DFT results

CAM-B3LYP gives orthorhombic IF$_{5}$ (Cmc2$_{1}$) (3 GPa) a theoretical E$_{gap}$ of 9.27 eV.